{"formula": "Be₄Se₃S", "sg": "No. 215", "case": "(331) facet", "xc": "DFT-r2SCAN", "surface energy per unit area [J/m²]": 0.81}
{"formula": "nickel indium antimonide (Ni₃In₂Sb)", "sg": "No. 191", "xc": "DFT-r2SCAN", "shear modulus [GPa]": 46, "Young's modulus of elasticity [GPa]": 121}
{"formula": "Y2Pt2O7", "sg": "Fd-3m", "xc": "DFT-r2SCAN", "density ρ [g/cm3]": 8.55, "energy above the lowest-energy combination of other phases [meV/atom]": -120, "cohesive energy E_c [eV atom⁻¹]": 5.84}
{"formula": "LiCuCdSiSe4", "sg": "I-4", "xc": "r²SCAN+rVV10", "density ρ [g/cm3]": 4.75, "energy above the lowest-energy combination of other phases [meV/atom]": 6, "cohesive energy E_c [eV atom⁻¹]": 3.54}
{"formula": "CdHSF", "sg": "No. 186", "xc": "G0W0 with spin-orbit coupling", "calculated bandgap [eV]": 3.59}
{"formula": "magnesium chromium fluoride (Mg₃Cr₂F₁₂)", "sg": "No. 113", "xc": "DFT-r2SCAN", "maximum atomic magnetic moment μ_max [μ_B]": 2.38, "saturation magnetization [T]": 0.00, "FM stabilisation energy against the most favourable competing order [meV per magnetic atom]": -8}
{"formula": "pyrochlore Hf₂La₂O₇", "sg": "No. 227", "xc": "TASK", "calculated difference between the minimum direct gap and the fundamental gap with the TASK functional [eV]": 0.05}
{"formula": "LaCu3", "sg": "R-3m", "case": "(0001) surface", "xc": "r²SCAN+rVV10", "WF [eV]": 2.64}